Simulation summary

We ran rev-vdW-DF2 on CH2C* → CHC* + H* on C-precovered, Al-terminated Al3Ti(110) (10.7 C/nm²) (1.4 nm² of surface per periodic cell) (remark: not checked against measurements; the surface itself rearranges; the layer rearranges into a lower form than its reference; the layer rearranges into a higher form than its reference, and a lower one may exist; the layer has a lower arrangement that the search missed; may include a further rebuilding of the surface) and found that its reaction energy with each species adsorbed separately is -0.22 eV.

When an ordered monolayer of the thiol C6H5F9S (R-SH → RS* + H*, R = 1H,1H,2H,2H-perfluorohexyl, H* on a surface anion) on bare AlN(10-10) (3.24 molecules per nm², 1 per cell) is calculated with rev-vdW-DF2 (remark: not checked against measurements), the grafting energy per molecule from the vapour onto the ungrafted surface (favourable when negative) is -3.50 eV and the ΔE_rxn per unit area (vs uncoated surface + gas, negative if exothermic) is -11.3 eV/nm².